LC-ωPBE-D3(BJ)/SMD//B3LYP-D4 predicts that the Ga(OH)2(H2O)-AsH2 + H2O2 reaction in water (Ga–As bond oxidation, cluster model of GaAs) (1 further explicit water, etchant at 1 mol/L, a second alternative to the lowest path found, multistep oxidation) (remark: this method missed its lab check; the metal has fewer neighbors than in many solids, so may react far more easily than its film; the metal may hold too few waters; ωB97M-V's barriers on metals are below measured ones) has a Gibbs energy barrier at 25 °C (largest rise from the reactants or any minimum reached first) of 136.5 kJ/mol.
PBE0-D3(BJ)/SMD//B3LYP-D4 predicts that Si nitride Si-N scission by HF (Si(NH2)3-NH2 cluster, aqueous phase) (without additional explicit water molecules, etchant 1 mol L⁻¹, associative route other than the lowest path found) (remark: this method missed its lab check; ωB97M-V's Si-N barriers are far below those from measured etch rates) has a Gibbs energy barrier at 25 °C (largest rise from the reactants or any minimum reached first) of 43.6 kJ/mol.
ωB97M-V/SMD//B3LYP-D4 predicts that the Si-Si bond rupture of SiH(OH)-Si under attack by water (with help from NH3) in aqueous solution, on an edge of a ten-atom cage of silicon with H caps, as on a (100) face (cluster model) (3 more waters included explicitly, 1 mol dm⁻³ etchant, proceeds directly with no adduct) (remark: this method missed its lab check) has a Gibbs energy barrier at 25 °C (largest rise from the reactants or any minimum reached first) of 47.3 kJ/mol, a log10 of the Eyring rate per bond in s⁻¹ (25 °C, 1 mol/L of etchant) of 4.5 and a log10 of the second-order Eyring rate constant per bond in L mol⁻¹ s⁻¹ (25 °C, dilute limit) of 4.5.
DLPNO-CCSD(T)/CBS//B3LYP-D4 plus ωB97M-V/SMD solvation gives the aqueous cleavage of the Ge-Ge bond of GeH2(GeH3)-GeH3 (a cluster model of germanium) by OH⁻ (no further explicit waters, etchant at 1 mol/L, associative path) (remark: this method missed its lab check; with so few waters the barrier may be far off; ωB97M-V's barriers for Ge and SiGe are far above those from measured etch rates) a Gibbs energy barrier at 25 °C (largest rise from the reactants or any minimum reached first) of 80.7 kJ/mol and a log10 of the Eyring rate per bond in s⁻¹ (25 °C, 1 mol/L of etchant) of -1.3.
DLPNO-CCSD(T)/CBS//B3LYP-D4 plus ωB97M-V/SMD solvation gives the splitting of Si(OH)F2-OH at its Si-O bond by H2F3⁻ dissolved in water (3 extra explicit H2O, [etchant] = 1 M, associative pathway) (remark: this method missed its lab check) a Gibbs energy barrier at 25 °C (largest rise from the reactants or any minimum reached first) of 34.0 kJ/mol and a log10 of the Eyring rate per bond in s⁻¹ (25 °C, 1 mol/L of etchant) of 6.8.
ωB97M-V/SMD//B3LYP-D4 gives Sn-O bond cleavage of the Sn(CH3)2(OH)-OSn(OH)2CH3 cluster for a tin-oxo resist, by HF2⁻ anion in aqueous solution (with 3 extra explicit water molecules and 1 M etchant, route where the new group first attaches to the metal) (remark: this method missed its lab check; the metal has fewer neighbors than in many solids, so may react far more easily than its film; the metal may hold too few waters; ωB97M-V's barriers on metals are below measured ones; forms with a further bridge, which can be much lower, were left out) a Gibbs energy barrier at 25 °C (largest rise from the reactants or any minimum reached first) of 43.3 kJ/mol and a log10 of the Eyring rate per bond in s⁻¹ (25 °C, 1 mol/L of etchant) of 5.2.
ωB97M-V/SMD//B3LYP-D4 predicts that the aqueous cleavage of the Si-N bond of Si(OSi(OH)3)(OH)2-NHSiH3 (a cluster model of nitride with silica on it) by water (helped by NH3) (3 extra explicit H2O, [etchant] = 1 M, associative pathway) (remark: this method missed its lab check; ωB97M-V's Si-N barriers are far below those from measured etch rates) has a Gibbs energy barrier at 25 °C (largest rise from the reactants or any minimum reached first) of 59.2 kJ/mol, a log10 of the Eyring rate per bond in s⁻¹ (25 °C, 1 mol/L of etchant) of 2.4 and a log10 of the second-order Eyring rate constant per bond in L mol⁻¹ s⁻¹ (25 °C, dilute limit) of 2.4.
LC-ωPBE-D3(BJ)/SMD//B3LYP-D4 predicts that F⁻-induced Si–O bond scission in the SiO2 model cluster Si(OSiH3)F2-OSiH3 in water (plus 2 explicit H2O, etchant conc. 1 M, proceeding associatively on a path other than the lowest found) (remark: this method missed its lab check; rough, as a constrained structure stands in for a saddle) has a Gibbs energy barrier at 25 °C (largest rise from the reactants or any minimum reached first) of 59.5 kJ/mol.
ωB97M-V/SMD//B3LYP-D4 gives the oxidation by aqueous H2O2 of the Si–Si bond in silicon modeled as a SiH(SiH3)2–SiH3 cluster (2 more waters included explicitly, 1 mol dm⁻³ etchant, oxidation proceeds stepwise) (remark: this method missed its lab check) a Gibbs energy barrier at 25 °C (largest rise from the reactants or any minimum reached first) of 129.5 kJ/mol, a log10 of the Eyring rate per bond in s⁻¹ (25 °C, 1 mol/L of etchant) of -9.9 and a log10 of the second-order Eyring rate constant per bond in L mol⁻¹ s⁻¹ (25 °C, dilute limit) of -9.9.
PBE0-D3(BJ)/SMD//B3LYP-D4 predicts that Si–O scission in SiO2 by F⁻(aq) with NH4⁺(aq) (cluster model: Si(OSiH3)2(OH)-OH) (associative alternative to the most favorable pathway found, 1 M etchant as a preformed complex, 3 added explicit waters) (remark: this method missed its lab check) has a Gibbs energy barrier at 25 °C (largest rise from the reactants or any minimum reached first) of 70.4 kJ/mol.
ωB97M-V/SMD//B3LYP-D4 predicts that H3O⁺-mediated Zr–O bond hydrolysis in Zr(OH)3–OZr(OH)3 (ZrO2 cluster model) in aqueous solution (reactants plus 2 explicit H2O, etchant conc. 1 M, hydrolysis route) (remark: this method missed its lab check; the metal has fewer neighbors than in many solids, so may react far more easily than its film; the metal may hold too few waters; ωB97M-V's barriers on metals are below measured ones; forms with a further bridge, which can be much lower, were left out) has a Gibbs energy barrier at 25 °C (largest rise from the reactants or any minimum reached first) of 46.6 kJ/mol and a log10 of the Eyring rate per bond in s⁻¹ (25 °C, 1 mol/L of etchant) of 4.6.
PBE0-D3(BJ)/SMD//B3LYP-D4 predicts that the Si(OH)3-OSi(CH3)3 cluster (model of a silylated oxide or low-k film) undergoing Si-O bond scission by H3O⁺ acid hydrolysis in water (3 extra explicit H2O, [etchant] = 1 M, associative pathway) (remark: this method missed its lab check; probably too high, as the hydronium must stay beside the bond) has a Gibbs energy barrier at 25 °C (largest rise from the reactants or any minimum reached first) of 90.7 kJ/mol and a log10 of the Eyring rate per bond in s⁻¹ (25 °C, 1 mol/L of etchant) of -3.1.
PBE0-D3(BJ)/SMD//B3LYP-D4 gives the hydrolysis of the Si-Si bond in Si(SiH3)(OH)2-SiH3 (a cluster model of silicon) in aqueous solution (alternative direct route with no adduct rather than the lowest route found, in neat water with 2 additional explicit waters) (remark: this method missed its lab check) a Gibbs energy barrier at 25 °C (largest rise from the reactants or any minimum reached first) of 96.5 kJ/mol.
LC-ωPBE-D3(BJ)/SMD//B3LYP-D4 gives Ga-N bond breaking by HF2⁻(aq) in GaN modeled as a Ga(OH)F(H2O)-NHGa(OH)2(H2O) cluster (with 3 extra explicit water molecules and 1 M etchant, route where the new group first attaches to the metal) (remark: this method missed its lab check; the metal has fewer neighbors than in many solids, so may react far more easily than its film; the metal may hold too few waters; ωB97M-V's barriers on metals are below measured ones; forms with a further bridge, which can be much lower, were left out) a Gibbs energy barrier at 25 °C (largest rise from the reactants or any minimum reached first) of 66.8 kJ/mol and a log10 of the Eyring rate per bond in s⁻¹ (25 °C, 1 mol/L of etchant) of 1.1.
ωB97M-V/C-PCM//B3LYP-D4 predicts that the rupture of the Si–Br bond of the post-halogen-etch silicon model cluster Si(SiH3)3–Br by HF(aq) (1 additional explicit water molecule(s), etchant 1 mol/L, associative pathway) (remark: this method missed its lab check) has a Gibbs energy barrier at 25 °C (largest rise from the reactants or any minimum reached first) of 45.9 kJ/mol and a log10 of the Eyring rate per bond in s⁻¹ (25 °C, 1 mol/L of etchant) of 4.8.
r2SCAN-D4/SMD//B3LYP-D4 predicts that the aqueous cleavage of the Sn-O bond of Sn(OH)3-OIn(OH)2(H2O) (a cluster model of an oxide of In, Ga, Zn or Sn, such as IGZO or ITO) by H3PO4 (3 further explicit waters, etchant at 1 mol/L, a path on which the metal first binds the new group) (remark: this method missed its lab check; the metal has fewer neighbors than in many solids, so may react far more easily than its film; the metal may hold too few waters; ωB97M-V's barriers on metals are below measured ones; forms with a further bridge, which can be much lower, were left out) has a Gibbs energy barrier at 25 °C (largest rise from the reactants or any minimum reached first, even off the path) of 60.5 kJ/mol and a log10 of the Eyring rate per bond in s⁻¹ (25 °C, 1 mol/L of etchant) of 2.2.
ωB97M-V/C-PCM//B3LYP-D4 predicts that Si-O bond breaking by OH⁻(aq) in SiO2 modeled as a Si(OSiH3)F2-OSiH3 cluster (1 additional explicit water molecule(s), etchant 1 mol/L, associative pathway) (remark: this method missed its lab check; with so few waters the barrier may be far off) has a Gibbs energy barrier at 25 °C (largest rise from the reactants or any minimum reached first) of 63.5 kJ/mol and a log10 of the Eyring rate per bond in s⁻¹ (25 °C, 1 mol/L of etchant) of 1.7.
r2SCAN-D4/SMD//B3LYP-D4 gives the aqueous cleavage of the Si-O bond of Si-OH at a corner of the cage Si4O6, whose other corners bear H (a cluster model of SiO2) by OH⁻ (3 further explicit waters, etchant at 1 mol/L, a second alternative to the lowest path found, associative path) (remark: this method missed its lab check) a Gibbs energy barrier at 25 °C (largest rise from the reactants or any minimum reached first) of 58.5 kJ/mol.
r2SCAN-D4/SMD//B3LYP-D4 predicts that the Sn-N bond-breaking reaction in wet etching of an oxidized tin nitride surface (modeled as the cluster Sn(OH)3-NHSn(OH)3) by aqueous HF2⁻ (with 3 extra explicit water molecules and 1 M etchant, route where the new group first attaches to the metal) (remark: this method missed its lab check; the metal has fewer neighbors than in many solids, so may react far more easily than its film; the metal may hold too few waters; ωB97M-V's barriers on metals are below measured ones; forms with a further bridge, which can be much lower, were left out) has a Gibbs energy barrier at 25 °C (largest rise from the reactants or any minimum reached first) of 75.3 kJ/mol and a log10 of the Eyring rate per bond in s⁻¹ (25 °C, 1 mol/L of etchant) of -0.4.
DLPNO-CCSD(T)/CBS//B3LYP-D4 plus ωB97M-V/SMD solvation gives Si-O bond breaking by HF2⁻(aq) in SiO2 modeled as a SiF3-OSiH3 cluster (1 extra explicit water, etchant concentration 1 mol dm⁻³, secondary associative pathway (the lowest path found is another)) (remark: this method missed its lab check; rough, as a constrained structure stands in for a saddle; with so few waters the barrier may be far off) a Gibbs energy barrier at 25 °C (largest rise from the reactants or any minimum reached first) of 41.4 kJ/mol.
PBE0-D3(BJ)/SMD//B3LYP-D4 predicts that the F⁻-induced scission of the Sc–O bond of Sc(OH)2(H2O)-OSi(OH)3 (a model cluster for Sc silicate) in water (with 3 extra explicit water molecules and 1 M etchant, route where the new group first attaches to the metal) (remark: this method missed its lab check; the metal has fewer neighbors than in many solids, so may react far more easily than its film; the metal may hold too few waters; ωB97M-V's barriers on metals are below measured ones; forms with a further bridge, which can be much lower, were left out) has a Gibbs energy barrier at 25 °C (largest rise from the reactants or any minimum reached first) of 37.9 kJ/mol and a log10 of the Eyring rate per bond in s⁻¹ (25 °C, 1 mol/L of etchant) of 6.2.
r2SCAN-D4/SMD//B3LYP-D4 predicts that the aqueous SiF3-OSiH3 + H3PO4 reaction (Si–O cleavage, SiO2 cluster model) (plus 4 explicit H2O, etchant conc. 1 M, proceeding associatively on a path other than the lowest found) (remark: this method missed its lab check) has a Gibbs energy barrier at 25 °C (largest rise from the reactants or any minimum reached first) of 42.9 kJ/mol.
PBE0-D3(BJ)/SMD//B3LYP-D4 gives the aqueous oxidation of the Al-N bond of Al(OH)2(H2O)-NH2 (a cluster model of AlN) by H2O2 (3 further explicit waters, etchant at 1 mol/L, multistep oxidation) (remark: this method missed its lab check; the metal has fewer neighbors than in many solids, so may react far more easily than its film; the metal may hold too few waters; ωB97M-V's barriers on metals are below measured ones) a Gibbs energy barrier at 25 °C (largest rise from the reactants or any minimum reached first) of 134.6 kJ/mol and a log10 of the Eyring rate per bond in s⁻¹ (25 °C, 1 mol/L of etchant) of -10.8.
ωB97M-V/C-PCM//B3LYP-D4 predicts that the oxidation of the Si-Ge bond in the SiGe cluster model SiF3-Ge(GeH3)3 by aqueous peracetic acid (3 more waters included explicitly, 1 mol dm⁻³ etchant, oxidation proceeds stepwise) (remark: this method missed its lab check; ωB97M-V's barriers for Ge and SiGe are far above those from measured etch rates) has a Gibbs energy barrier at 25 °C (largest rise from the reactants or any minimum reached first) of 70.8 kJ/mol and a log10 of the Eyring rate per bond in s⁻¹ (25 °C, 1 mol/L of etchant) of 0.4.